First-principles data

| Formula | System | Theory | Remark | CQ(²⁵Mg) [MHz] | ∫(ρ↑ − ρ↓) dV over the atom's Voronoi cell [electrons] |
|---|---|---|---|---|---|
| B1 MgO | phosphorus atom occupying an oxygen lattice site, charge +2, spin 1/2, about C2 symmetry, nucleus: Mg with 5 O at 1.93 to 2.18 Å and 1 P at 2.41 Å, 2.41 Å from the atom with the most spin, mean of 2 alike | DD-PBE0 on HSE06 geometries | this charge is never the stable one | -3.77 | 0.070 |
| β-Si₃N₄ | pair made of a vacant nitrogen site and a magnesium atom occupying a silicon lattice site, charge -2, spin 1/2, on the N site with 3 Si at a mean 1.73 Å, about Cs symmetry, nucleus: Mg with 3 N at 1.99 to 2.00 Å, part of the defect, 2.72 Å from the atom with the most spin | r2SCAN on HSE06 geometries | - | 2.96 | 0.081 |